Simulation summary

crystal  case  method  remark  result
Si dangling bond (backed by two O and one Si) with added SH near the interface of SiO2 on Si0.75Ge0.25(110) strained to Si  d_int = 1.4 Å (in a-SiO2, from interface #1)  DFT (r2SCAN)  one site in one model; the site was built around H, so may be tight; a lower structure may be missing; its depth differs with its charge; not checked against measurements  passivation reaction energy (negative if exothermic) exchanging atoms with orthorhombic S8 and H2 molecules (Fermi level at mid-gap of Si0.75Ge0.25) -1.68 eV; passivation energy using H2S, liberating 1/2 H2, negative when exothermic, with E_F at gap centre of Si0.75Ge0.25 -1.39 eV
a Ga dangling bond (backed by three N) with added SH near the interface of SiO2 on the polar faces of GaN  0.7 Å into the GaN from interface 1, the Ga face, (0001), of GaN against SiO2  DFT (r2SCAN)  one site in one model; the site was built around H, so may be tight; a lower structure may be missing; the passivant also bonds to other atoms; its depth differs with its charge; not checked against measurements  passivation reaction energy (negative if exothermic) exchanging atoms with orthorhombic S8 and H2 molecules (Fermi level at mid-gap of GaN) -0.58 eV; passivation energy using H2S, liberating 1/2 H2, negative when exothermic, with E_F at gap centre of GaN -0.30 eV
Si dangling bond (backed by two Si and one Ge) with added SH near the interface of SiO2 on Si0.5Ge0.5(001) strained to Si  depth in Si0.5Ge0.5 = 0.8 Å, relative to interface 2  DFT (r2SCAN)  one site in one model; the site was built around H, so may be tight; a lower structure may be missing; its depth differs with its charge; not checked against measurements  passivation reaction energy (negative if exothermic) exchanging atoms with orthorhombic S8 and H2 molecules (Fermi level at mid-gap of Si0.5Ge0.5) -1.03 eV; passivation energy using H2S, liberating 1/2 H2, negative when exothermic, with E_F at gap centre of Si0.5Ge0.5 -0.75 eV